Simulation summary

At the transition-state theory on optB88-vdW//r²SCAN+rVV10 level, the reaction [C4H9S]* + MoCl5 → Cl* + [C4H9S]MoCl4 at a full inhibitor layer of butanethiol (bound by BuSH → C4H9S* + ½ H2; 5.6 per nm²), less one molecule per cell, on bare Cu(110) (1.08 nm² cell, gas at 10 Pa) (remark: not checked against measurements; from a constrained structure, not a true saddle; the adsorbed precursor is ionized, so this holds only at about one per cell; the top may be a constrained point on the way into the layer; with estimated vibrations) shows a log10(net TOF / s⁻¹) at 250 °C, without competing reactions of -2.7, a log10(net TOF / s⁻¹) at 400 °C, without competing reactions of 2.2 and a log10(net TOF / s⁻¹) at 550 °C, without competing reactions of 3.8.
At the transition-state theory on r²SCAN+rVV10 level, MoCl5 adsorbed on a full inhibitor layer of benzoic acid (bound by PhCOOH → C7H5O2* + ½ H2; 5.6 per nm²) on TiN(100) (clean surface) (1.78 nm² cell, gas at 10 Pa) (remark: not checked against measurements; each molecule is taken to wait as the bound ion; the adsorbed precursor is ionized, so this holds only at about one per cell; with estimated vibrations) shows a log₁₀ of the equilibrium fractional surface coverage of the undissociated molecule at 400 °C, reactions excluded of 0.0.
At the r²SCAN+rVV10 level, the reaction SnCl4 → SnCl3* + Cl* on H-passivated Si(100)-2×1 with each dimer atom bonded to one H (1.18 nm² cell) (remark: this method missed its lab check on barriers; an approximate top, which may be no true saddle) shows an activation barrier from the adsorbed state of 1.36 eV and an apparent activation energy relative to the separated reactants of 0.98 eV.
According to transition-state theory on optB88-vdW//r²SCAN+rVV10, the reaction [C6H6N]* + Hf(NO3)4 → NO3* + [C6H6N]Hf(NO3)3 at a full inhibitor layer of aniline (bound by aniline + OH* → C6H6N* + H2O; 4.2 per nm²), less one molecule per cell, on amorphous HfO2 with 6.7 OH per nm² (1.19 nm² cell, gas at 10 Pa) (remark: not checked against measurements; from a constrained structure, not a true saddle; in the adsorbed product the ligand only bridges to the surface; one patch of a glass that a learned potential made; with estimated vibrations) has a log10(net TOF / s⁻¹) at 150 °C, without competing reactions of -3.5, a log10(net TOF / s⁻¹) at 250 °C, without competing reactions of -3.6 and a log10(net TOF / s⁻¹) at 350 °C, without competing reactions of -3.6.
At the transition-state theory on optB88-vdW//r²SCAN+rVV10 level, the reaction Ru(tmm)(CO)3 → Ru(tmm)(CO)2* + CO* (Ru(tmm)(CO)3 = tricarbonyl(trimethylenemethane)ruthenium) at a full inhibitor layer of bis(dimethylamino)dimethylsilane (bound by SiMe2(NMe2)2 → SiC6H17N2* + ½ H2; 2.0 per nm²) on clean (110) facet of Mo (1.54 nm² cell, gas at 10 Pa) (remark: not checked against measurements; from a constrained structure, not a true saddle; the inhibitors move aside, over an unknown barrier; the rate leaves out the wait in a deeper state, so may be far too fast; the top may be a constrained point on the way into the layer; with estimated vibrations) shows a log10(net TOF / s⁻¹) at 250 °C, without competing reactions of 2.5 and a log10(net TOF / s⁻¹) at 350 °C, without competing reactions of 1.7.
According to transition-state theory on HSE06-D3(BJ)//r²SCAN+rVV10, tetrakis(dimethylamido)hafnium adsorbed on a full inhibitor layer of aniline (bound by aniline + OH* → C6H6N* + H2O; 4.9 per nm²) on OH-terminated wurtzite ZnO(0001) with a bridging hydroxyl density of 5.6 nm⁻² (1.44 nm² cell, gas at 10 Pa) (remark: not checked against measurements; the polar slab has an unscreened field; with estimated vibrations) has a log₁₀ of the equilibrium fractional surface coverage of the undissociated molecule at 250 °C, reactions excluded of -9.3.
At the transition-state theory on r²SCAN+rVV10 level, the reaction Ru(acac)2(CO)2 → Ru(acac)(CO)2* + acac* (Ru(acac)2(CO)2 = bis(acetylacetonato)dicarbonylruthenium) at a full inhibitor layer of butanethiol (bound by BuSH → C4H9S* + ½ H2; 5.7 per nm²) on clean (0001) facet of Ru (1.57 nm² cell, gas at 10 Pa) (remark: not checked against measurements; a structure isn't fully relaxed; a surface atom is drawn up, over an unknown barrier; from a constrained structure, not a true saddle; the final products' energy is unknown; with estimated vibrations) shows a log10(net TOF / s⁻¹) at 150 °C, without competing reactions of -87.6, a log10(net TOF / s⁻¹) at 250 °C, without competing reactions of -71.6 and a log10(net TOF / s⁻¹) at 350 °C, without competing reactions of -60.6.
According to transition-state theory on r²SCAN+rVV10, MoCl5 adsorbed on a full inhibitor layer of butanethiol (bound by BuSH + OH* → C4H9S* + H2O; 3.1 per nm²), less one molecule per cell, on amorphous Ta2O5 with 4.7 OH per nm² (1.27 nm² cell, gas at 10 Pa) (remark: not checked against measurements; one patch of a glass that a learned potential made; the slab has a lower form; with estimated vibrations) has a log₁₀ of the equilibrium fractional surface coverage of the undissociated molecule at 400 °C, reactions excluded of -3.0.